DFT results

Calculations on t-Se with DFT-LDA yield a calculated maximum gap around the Fermi energy of 0.492 eV and a calculated ε(lowest unoccupied) − ε(highest occupied) of 0.492 eV. As measured, it has a band gap of 1.8 eV (0 K).

With HSE06 hybrid DFT, we obtain for the Ir<sub>Al</sub> defect in chalcopyrite AlAgS<sub>2</sub> [I-42d] (1/8 substitution) (remark: doubtful) a calculated maximum gap around the Fermi energy of 0.627 eV. When undoped AlAgS2 (chalcopyrite, I-42d) is measured, the band gap is 3.13 eV.

Calculations on the Ta<sub>Nb</sub> defect in NbRbAsO<sub>5</sub>Cl [P4/nmm] (1/4 substitution) with HISS yield a calculated maximum gap around the Fermi energy of 5.766 eV and a calculated ε(lowest unoccupied) − ε(highest occupied) of 5.766 eV.

With r2SCAN meta-GGA, we obtain for the V<sub>Ga</sub> (q = 0) defect (site 1 of 5) in Ga<sub>5</sub>InP<sub>4</sub>As<sub>2</sub> [Pm] (calculated in a cell of 24 atoms) a calculated maximum gap around the Fermi energy of 1.131 eV and a calculated ε(lowest unoccupied) − ε(highest occupied) of 0.000 eV.

Calculations on Te substituting for Mg (4-fold site) in Mg2SiO4 [Cmc21] (1 in 20) with SCAN yield a calculated maximum gap around the Fermi energy of 2.884 eV and a calculated ε(lowest unoccupied) − ε(highest occupied) of 2.884 eV. Experimentally, undoped Mg2SiO4 (forsterite, Pnma) has a band gap of 8.4 eV (single crystal).

With r2SCAN+D3(BJ)-ATM, we obtain for Y<sub>2</sub>H<sub>2</sub>ClI<sub>3</sub> [P3m1] a calculated maximum gap around the Fermi energy of 3.442 eV and a calculated ε(lowest unoccupied) − ε(highest occupied) of 3.442 eV.

Calculations on the V<sub>Se</sub> (q = 0) defect (site 1 of 4) in Ga<sub>3</sub>In<sub>5</sub>Te<sub>4</sub>Se<sub>4</sub> [Cm] (calculated in a cell of 48 atoms) with HSE06+D3(BJ) yield a calculated maximum gap around the Fermi energy of 0.935 eV and a calculated ε(lowest unoccupied) − ε(highest occupied) of 0.935 eV.

Calculations on Sb substituting for Te in Rb2NaLiTe2 [P-4m2] (1 in 8) with evGW0@r2SCAN (remark: doubtful) yield a calculated maximum gap around the Fermi energy of 1.624 eV.